formula	symmetry	method	remark	result
Mg-Co-In compound MgCoIn2	Cmcm	r2SCAN meta-GGA	metallic, and in good metals electrons carry most of the heat	bulk over shear modulus 1.99; longitudinal sound speed 4.04 km/s; transverse sound speed 2.21 km/s; mean sound speed 2.47 km/s; Debye temperature 275 K; minimum lattice thermal conductivity 0.66 W/(m K)
strontium platinum germanide SrPt3Ge	I4mm	r2SCAN meta-GGA	-	unscreened plasma energy of free electrons 2.84 eV; lowest plasmon 13.61 eV; plasmonic quality −ε1/ε2 at 633 nm 0.10; sunlight absorbed by an opaque piece 41 %; daylight through a 10 nm film 23 %; width of hyperbolic range 0.00 eV
Zr-Ru-In compound Zr6RuIn	R-3	r2SCAN meta-GGA	-	plasma frequency 2.98 eV; rms Fermi velocity 2.68 ×10⁵ m/s; resistivity times mean free path 16.3 ×10⁻¹⁶ Ω m²; lowest plasma frequency 2.52 eV; highest plasma frequency 3.18 eV; resistivity times mean free path along best axis 14.7 ×10⁻¹⁶ Ω m²
cesium yttrium indium sulfide CsY2InS4	P-6m2	r²SCAN+rVV10	-	electron mass (in the ab plane) 0.52 m_e
copper manganese indium sulfide CuMnIn4S8	R3m	r2SCAN meta-GGA	-	log moment slope with log volume 0.53; hydrostatic bulk modulus 76.0 GPa
LiTeF5	Cc	HSE06 hybrid DFT	-	calculated least direct gap 7.22 eV; calculated band gap with spin-orbit coupling 6.97 eV; calculated least direct gap with spin-orbit coupling 7.12 eV
CoBO3	P-1	r²SCAN+U	-	bulk modulus 69 GPa
Ti-Ni-Ag compound TiNiAg	I4mm	r2SCAN meta-GGA	-	states at the Fermi level per eV per atom of its element (Ti 3d) 0.62; states at the Fermi level per eV per atom of its element (Ni 3d) 0.25; states at the Fermi level per eV per atom of its element (Ag 4d) 0.028
V(NH3)3F3	P21/c	r²SCAN+U+rVV10	-	electrons per atom (filled shells, F 2p) 5.6; band centre from the valence band top (filled shells, F 2p) -4.64 eV
CaMg2Ga	Cmcm	r2SCAN meta-GGA	-	interband ε2 (3 eV) 6.9; interband ε2 (5 eV) 3.2
barium indium iodide Ba5InI4	I4/m	r²SCAN+rVV10	-	colour CIELAB (L*) 59; colour CIELAB (a*) -1; colour CIELAB (b*) 13; colour CIELAB (C*) 13
ordered NbW0.2Mo0.8	P4/mmm	r2SCAN meta-GGA	-	interband ε2 (3 eV) 21; interband ε2 (5 eV) 21
tantalum aluminum boride Ta5AlB2	I4/mcm	r2SCAN meta-GGA	-	absorption of a small sphere in water (400 to 700 nm) 13 μm²/μm³; absorption of a small sphere in water (700 to 1350 nm) 5.3 μm²/μm³
orthorhombic Ru2Ge3	-	r2SCAN meta-GGA	-	hole mass (along b) 0.15 m_e; hole mass (along a) 0.35 m_e; hole mass (along c) 0.52 m_e
C14H16N6NiO4S2	P-1	r²SCAN+rVV10	-	formation energy -0.27 eV per atom
CuCl	Pa-3	r2SCAN meta-GGA	-	elastic constant (C11) 90.7 GPa; elastic constant (C12) 53.5 GPa; elastic constant (C44) 21.0 GPa